First-principles data

Formula  Symmetry  Functional  Remark  Highest optical phonon frequency at Γ [cm⁻¹]
HfB2O5  No. 14  r2SCAN meta-GGA  without LO-TO splitting  1152
FrGeCl3  R3m  r²SCAN+rVV10  without LO-TO splitting  236
niobium oxydibromide  No. 5  r²SCAN+rVV10  without LO-TO splitting  509
PbFCl-type CaHCl  P4/nmm  r2SCAN meta-GGA  without LO-TO splitting  1048
Ba2CuOsO6  I4/mmm  r2SCAN meta-GGA  without LO-TO splitting  680
Rb2KH3  No. 71  r²SCAN+rVV10  without LO-TO splitting  679
Ba3Bi2O6  No. 139  r2SCAN meta-GGA  without LO-TO splitting  571
TiTaO4  No. 109  PBEsol+U  without LO-TO splitting  835